At the r2SCAN level, an O atom (bonded to 2 In and 1 Ga; 3.13 Å from the defect) at an O vacancy (charge +2; the missing O was bonded to 1 In, 1 Ga and 1 Zn; nearest metals Zn at 2.2 Å, Ga at 2.5 Å, In at 2.7 Å, Ga at 3.2 Å and In at 3.4 Å) in amorphous InGaZnO4 (cooled at 3 K/ps) (remark: such values missed their lab check; a learned potential made the glass) shows an oxygen-17 quadrupolar coupling C_Q of 5.18 MHz and an EFG asymmetry parameter η of 0.65. At the ωB97X-D3(BJ) level, gaseous AsH(SiH3) (name: hydrido(silyl)arsenic) shows a zero point energy (ZPE) of 0.870 eV, a min. harmonic vib. freq. of 175 cm-1 and a largest harmonic wavenumber of 2254 cm-1. According to rev-vdW-DF2, substitutional Ti at a site 1.9 Å below the Pd(100) surface has a h_Ti above the clean-surface top atomic plane of -1.85 Å, an off-site relaxation distance of titanium of 0.08 Å, a shortest d(Ti–Pd) of 2.66 Å, a Bader net atomic charge Q(Ti) of 1.49 e and a max. host atom displacement of 0.04 Å. According to harmonic transition-state theory on optB88-vdW//rev-vdW-DF2, the reaction Hf(N(CH3)2)3(NH2)* → Hf(N(CH3)2)3* + NH2* on Hf/N-terminated HfN(100) (remark: the same calculation in rev-vdW-DF2 missed its lab check on barriers; the program warned about an electronic state) has a log10 of the reverse reaction rate per site in s⁻¹ at unit coverages and 300 °C of 10.0. According to ωB97X-D3(BJ), gaseous Sn(CH2SiMe3)Cl3 (name: trichloro(trimethylsilylmethyl)tin) has a centre-to-ligand Sn–C distance of 2.089 Å, a centre-to-ligand Sn–Cl distance of 2.302 Å, a smallest ∠(C–Sn–Cl) of 111 deg, a max. bond angle C-Sn-Cl of 115 deg, a min ∠Cl-Sn-Cl of 105 deg and a widest Cl–Sn–Cl angle of 106 deg. According to r²SCAN+rVV10, one H2O molecule in glassy AlN (at rest in the lowest-energy site of one cell, centered 2.15 Å from the nearest atom of the pristine glass, shortest contact H–N 1.44 Å) (remark: a learned potential made the glass; for the intact gas, which may also react with the glass) has a 7th highest harmonic frequency of the guest (host atoms fixed) of 520 cm-1, a 8th highest harmonic frequency of the guest (host atoms fixed) of 420 cm-1 and a 9th highest harmonic frequency of the guest (host atoms fixed) of 250 cm-1. According to r2SCAN, a Bᵢ center in α-quartz silicon dioxide (P3₂21) (defect charge of +1) (remark: the vacancy's electrons may be shared out unevenly) has a mean QTAIM charge q(O) of 4 atoms 3.0 Å from the centre of the defect of -1.61 e, a mean QTAIM charge q(O) of 2 atoms 3.1 Å from the centre of the defect of -1.62 e, an atoms-in-molecules (AIM) charge of one oxygen atom 3.2 Å from the defect's center of -1.62 e, an atoms-in-molecules (AIM) charge of one silicon atom 3.4 Å from the defect's center of 3.22 e, an atoms-in-molecules (AIM) charge of one silicon atom 3.5 Å from the defect's center of 3.22 e and a mean QTAIM charge q(O) of 2 atoms 4.7 Å from the centre of the defect of -1.61 e. According to r2SCAN, H_i defect in amorphous In-Zn oxide, cation ratio In:Zn = 2:1 (charge state -1, H bonded to two In atoms (1.91 and 2.09 Å), closest O 2.55 Å away from H) (remark: a learned potential made the glass; this method's wavenumbers just missed their lab check) has an ω_max of H (harmonic) of 1205 cm-1 and a Bader atomic charge of H of -0.45 e. At the DD-PBE0 on HSE06 geometries level, Cl on C's site in C (Fd-3m) (charge -1, spin 1, about C2v symmetry, nucleus: C with 4 C at 1.53 to 1.54 Å, 3.72 Å from the atom with the most spin, mean of 4 alike) shows a ¹³C isotropic hyperfine parameter a_iso of 7.86 MHz, a dipolar ¹³C hyperfine coupling constant T (A∥ = a_iso + 2T) of 0.59 MHz and a Voronoi spin population of the atom of 0.010 electrons. At the HSE06 on r²SCAN geometries level, a Zn atom (bonded to 4 O; to 5 O without the defect; 3.29 Å from the defect) at interstitial H (charge -1; as a hydroxyl; nearest metals Ga at 2.4 Å, Ga at 2.6 Å, Zn at 2.6 Å, In at 2.7 Å and In at 2.8 Å) in amorphous In-Ga-Zn oxide (In:Ga:Zn = 5:1:3) (remark: such values missed their lab check; a learned potential made the glass; it may ionize in a larger cell; metals trap two of the electrons, and in HSE06 such forms are almost never as stable as charge +1; includes a lasting rearrangement of the glass) shows a ⁶⁷Zn quadrupolar coupling constant C_Q of -16.0 MHz. According to HSE06, a Ti(Si) center in 3C-silicon carbide (F-43m) (ground-state structure at each charge state q) (remark: not checked against measurements) has a defect relaxation volume for q = 0 of 5.2 Å^3, a rate of change of formation energy with (001) in-plane biaxial tensile strain at charge 0 of -101 meV/% and a dE_f/dε (uniaxial stress ∥ [110], tensile ε > 0, q = 0) of -53 meV/%. According to HSE06 on r²SCAN geometries, a Zn atom (bonded to 4 O; 3.43 Å from the defect) at an O vacancy holding one H (charge +1; as H on metal; the missing O was bonded to 4 In; nearest metals In at 2.1 Å, In at 2.1 Å, In at 2.4 Å, In at 2.5 Å and In at 3.6 Å) in amorphous In-Zn-O with In:Zn = 1:1 (remark: such values missed their lab check; a learned potential made the glass) has a ⁶⁷Zn quadrupolar coupling constant C_Q of 14.2 MHz. At the harmonic transition-state theory on optB88-vdW//rev-vdW-DF2 level, Cl–Si bond scission of SiCl* to Cl* + Si* over Rh(111) (remark: the same calculation in rev-vdW-DF2 missed its lab check on barriers) shows a lg(k_fwd/s⁻¹) at 200 °C of 4.6, a lg(k_fwd/s⁻¹) at 300 °C of 6.0, a lg(k_fwd/s⁻¹) at 400 °C of 7.0 and a log10 of the reverse reaction rate per site in s⁻¹ at unit coverages and 300 °C of 7.4. At the harmonic transition-state theory on r²SCAN+rVV10//rev-vdW-DF2 level, the reaction Ru(acac)2(CO)* → Ru(acac)(CO)* + acac* on Ru(0001) (acac: acetylacetonate) (remark: the same calculation in rev-vdW-DF2 missed its lab check on barriers) shows a lg(k_fwd/s⁻¹) at 200 °C of 7.0, a lg(k_fwd/s⁻¹) at 300 °C of 8.0, a lg(k_fwd/s⁻¹) at 400 °C of 8.8 and a log10 of the reverse reaction rate per site in s⁻¹ at unit coverages and 300 °C of 8.5. At the ωB97M-V//r²SCAN+rVV10 level, the reaction AsH3(g) → AsH2* + H* (dissociative adsorption; AsH2 goes to the Si atom and H to the Ge atom) at the two atoms of one dimer (bare Si and bare Ge) on otherwise H-terminated Si(001)-(2×1) (surface supercell of 2.36 nm²) (remark: not checked against measurements) shows an adsorption energy before reaction (negative if bound) of -0.94 eV and an energy of reaction, from isolated reactants to product of -2.36 eV. According to rev-vdW-DF2, the reaction IrF6* + Si* → IrF5* + SiF* on Si-terminated IrSi(011) (axes b < a < c) (remark: this method puts whole depositions too far uphill) has a ΔrE for separately adsorbed species of -2.47 eV. At the r²SCAN+rVV10 level, a 3-atom Ru cluster on Co(0001) (lowest form found, unreacted with the surface) (remark: this method missed its lab check; its magnetic state differs between methods) shows an average adatom–adatom binding energy per atom of the cluster, isolated-adatom reference (positive = attractive) of 0.27 eV, an adatom detachment energy (one atom, final state an isolated adatom) of 0.55 eV, an energy per atom relative to the bulk metal of 1.47 eV and an average binding energy per atom of the supported cluster, free-atom reference (positive = bound) of 5.20 eV. According to r2SCAN, an O atom (bonded to 2 In and 1 Zn; 2.93 Å from the defect) at interstitial H (charge -1; as a hydroxyl; nearest metals Ga at 2.3 Å, Zn at 2.4 Å, Zn at 2.5 Å, Zn at 2.5 Å and In at 3.1 Å) in a-InGaZnO (In:Ga:Zn = 1:1:2) (remark: such values missed their lab check; a learned potential made the glass; it may ionize in a larger cell; metals trap two of the electrons, and in HSE06 such forms are almost never as stable as charge +1) has an oxygen-17 quadrupolar coupling C_Q of 5.76 MHz and an EFG asymmetry parameter η of 0.31. According to transition-state theory on r²SCAN+rVV10, the reaction Si-C + H2O → Si-OH + H-C of one molecule with one Si-C bond in organosilicate glass (SiCOH) with CH2 as a quarter of its bridges (modelled as Si32C16O48H32) (at one 1.87 Å bond picked as typical, with the attacked Si bonded to 2 O and 2 C, and the leaving C to 2 H and 2 Si at angles of 108°, 108° and 120° to the bond) (remark: not checked against measurements; the glass is a bond-switching model; no tunnelling or back reaction) has a log10 of the pre-exponential factor in s⁻¹ at 25 °C, including the zero-point contribution of 13.5, a log₁₀ of the elementary-step rate constant in s⁻¹ once the molecule has reached the bond, at 400 °C of -4.5, a log10 per-bond rate (s⁻¹, equilibrated with 1 bar of gas, 400 °C) of -8.3, a log10 of the pre-exponential factor in s⁻¹ at 400 °C, including the zero-point contribution of 12.3, a log₁₀ of the elementary-step rate constant in s⁻¹ once the molecule has reached the bond, at 900 °C of 2.3 and a log10 per-bond rate (s⁻¹, equilibrated with 1 bar of gas, 900 °C) of -2.4. According to a collision-limit estimate on CCSD(T)//PBE0-D3(BJ), the gas-phase reaction SiH3(Me-amd) → SiH2(Me-amd) + H (Me-amd: N,N'-dimethylacetamidinato) (remark: not checked against measurements) has a maximum possible log10 k∞ at 200 °C, k∞ in s⁻¹ of -25.3, a maximum possible log10 k∞ at 300 °C, k∞ in s⁻¹ of -17.9 and a maximum possible log10 k∞ at 400 °C, k∞ in s⁻¹ of -12.7. According to HSE06 ΔSCF on r²SCAN+rVV10 geometries, an F atom (in C4F5; bonded to C; F-C 1.37 Å; one of 3 alike) of reacted hexafluorobutadiene (split into C4F5 (on N) and F (on Si)) on amorphous Si₃N₄ surface with 4.3 NH₂ and 4.3 NH groups per nm² (adsorbate coverage of 0.86 per nm²) (remark: not checked against measurements; one small patch, and a learned potential made the glass; the surface is metastable, as it has a lower form; other products may be lower; less sure, as electrons probably drifted into a level that the hole pulls down) has a F 1s XPS peak shift on the binding-energy scale (zero at F bonded to C in gas-phase C₄F₆, with its heavy neighbor 1.35 Å away) of -2.74 eV. According to HSE06 ΔSCF on r²SCAN geometries, a F(O)-V(O) pair in monoclinic hafnia (P2₁/c) (charge -1, on the O site with 4 Hf at 2.14 to 2.25 Å and the O site with 3 Hf at 2.04 to 2.14 Å, atom: F with 3 Hf at 2.11 to 2.25 Å and 4 O at 2.52 to 2.73 Å, part of the defect) (remark: such values missed their lab check, which had only other elements) has a F 1s core-level binding energy shift relative to substitutional F on the O site in charge state +1 of -0.85 eV. According to ωB97X-D3(BJ), gaseous HfCl(OH) (name: chloro(hydroxo)hafnium) has a zero point energy (ZPE) of 0.375 eV. At the ωB97M-V/SMD//B3LYP-D4 level, Si–Si bond scission by aqueous HF₂⁻ in SiH(GeH₃)₂-SiH₃ (SiGe cluster model) (1 M etchant, 3 more waters treated explicitly, associative channel) (remark: this method missed its lab check) shows a maximum Gibbs energy rise from the reactants or any minimum to a later transition state at 25 °C of 113.6 kJ mol⁻¹, a common logarithm of the transition-state theory (TST) rate per bond per second in 1 molar etchant at 25 °C of -7.1 and a decimal logarithm of the second-order Eyring rate coefficient per bond in dm³ mol⁻¹ s⁻¹ at 25 °C and infinite dilution of -7.1. According to r²SCAN+rVV10//rev-vdW-DF2, the loss of one F atom from adsorbed SiH₂F₂ to the Mo(321) surface, leaving SiH₂F* and F* (remark: not checked against measurements) has a ΔrE for separately adsorbed species of -1.27 eV. According to ωB97M-V//ωB97X-D3(BJ), the gas-phase dissociation AlMe2(OSiMe3)⁻ → AlMe2⁻ + OSiMe3 (remark: not checked against measurements; the ion is at best metastable) has a ΔE_diss(0 K) of 4.90 eV. According to PBEsol + Boltzmann transport with a constant mean free path, LiPdIn₂ (Fm-3m) (DFT-r2SCAN optimised crystal structure) (remark: not checked against measurements) has a transverse orbital magnetoresistance Δρ/ρ at Bλ = 100 T nm (averaged over three axes) of 1.0 %, a transverse orbital magnetoresistance Δρ/ρ at Bλ = 1000 T nm (averaged over three axes) of 25 %, a longitudinal orbital MR (three-axis average, field × mean free path = 100 T nm) of 0.58 % and a longitudinal orbital MR (three-axis average, field × mean free path = 1000 T nm) of 17 %. At the LAK on r²SCAN geometries level, an In atom (neighbours O at 2.07, 2.11, 2.15 and 2.22 Å; nearest metal In at 3.12 Å; 2.15 Å from the defect) with the most spin in its sphere at an O vacancy (charge +1; the missing O was bonded to 2 In and 2 Zn; nearest metals In at 2.1 Å, Zn at 2.2 Å, In at 2.3 Å, Zn at 2.5 Å and Zn at 3.5 Å) in amorphous In-Ga-Zn oxide (In:Ga:Zn = 2:1:1) (remark: not checked against measurements; a learned potential made the glass; it may ionize in a larger cell; the isotropic part lacks core polarization; this form is never the stable one in HSE06) shows an isotropic hyperfine constant A_iso of ¹¹⁵In of 1756 MHz, an A_min(¹¹⁵In) (hyperfine principal value of smallest magnitude) of 1706 MHz, an intermediate-magnitude principal value of the ¹¹⁵In hyperfine tensor of 1709 MHz and a principal value of A(¹¹⁵In) with the largest magnitude of 1853 MHz. According to r²SCAN+rVV10//rev-vdW-DF2, the loss of one H atom from adsorbed CH₂CHC to the Ir(111) surface, leaving CHCHC* and H* (remark: not checked against measurements) has a ΔrE for separately adsorbed species of 0.00 eV. At the ωB97M-V//ωB97X-D3(BJ) level, the gas-phase dissociative ionization e⁻ + AsClBr → AsBr⁺ + Cl + 2 e⁻ (remark: not checked against measurements) shows a minimum energy thermochemically required for the reaction at 0 K of 11.84 eV. At the DD-PBE0 on HSE06 geometries level, a Feᵢ center in diamond cubic silicon (Fd-3m) (charge +1, spin 3/2, about C3v symmetry, nucleus: Fe with 10 Si at 2.42 to 2.80 Å, part of the defect and with the most spin) (remark: transition-metal guests' couplings missed their lab check; the orbital term is left out, and may be large) shows a ⁵⁷Fe isotropic HFC constant of -12.9 MHz and an anisotropic ⁵⁷Fe hyperfine coupling constant b (A∥ = a + 2b) of 2.18 MHz. According to LAK on r²SCAN geometries, an O atom (bonded to 3 In and 1 Zn; 2.86 Å from the defect) at an O vacancy holding one H (charge -1; as H on metal; the missing O was bonded to 3 In and 1 Zn; nearest metals In at 1.7 Å, In at 2.0 Å, In at 2.3 Å, In at 3.5 Å and In at 3.9 Å) in amorphous In-Ga-Zn oxide (In:Ga:Zn = 10:1:1) (remark: such values missed their lab check; a learned potential made the glass; it may ionize in a larger cell; metals trap two of the electrons, and in HSE06 such forms are almost never as stable as charge +1) has an oxygen-17 quadrupolar coupling C_Q of 1.92 MHz.